Computed values

C3SiTa2W2 [C2/m] was studied in TM, where its electronic DOS in a window of about ±0.2 eV centered on the Fermi energy equals 0.388 states/eV per atom. Within rev-vdW-DF2, the (100) surface of LaScP [I4/mmm] (8.3 Å film) is found to have an electronic DOS in a window of about ±0.2 eV centered on the Fermi energy of 1.239 states/eV per atom. Within GGA-PBEsol, AgAuIn(110) [I4mm] (15.2 Å slab) is found to have an electronic DOS in a window of about ±0.2 eV centered on the Fermi energy of 0.276 states/eV per atom. Within GGA-PBEsol, CoFe4Zr5(110) [P4/mmm] (4.4 Å slab) is found to have an electronic DOS in a window of about ±0.2 eV centered on the Fermi energy of 1.256 states/eV per atom, a DOS spin polarization near EF of -45.88 % and a highest spin magnetic moment among all atomic sites of 1.597 μB. Within r²SCAN, C3Hf2Zr2(001) [P-1] (11.2 Å slab) is found to have an electronic DOS in a window of about ±0.2 eV centered on the Fermi energy of 0.619 states/eV per atom. Within v2-sregTM, the (001) surface of Mg4In4Sn [I4/mmm] (6.6 Å film) (remark: doubtful) is found to have an electronic DOS in a window of about ±0.2 eV centered on the Fermi energy of 0.522 states/eV per atom. Al2Ca3Si2 [Immm] was studied in optPBE-vdW, where its electronic DOS in a window of about ±0.2 eV centered on the Fermi energy equals 0.280 states/eV per atom. IrTiV2(110) [Ama2] (7.8 Å slab) was studied in r²SCAN+SOC, where its electronic DOS in a window of about ±0.2 eV centered on the Fermi energy equals 1.153 states/eV per atom.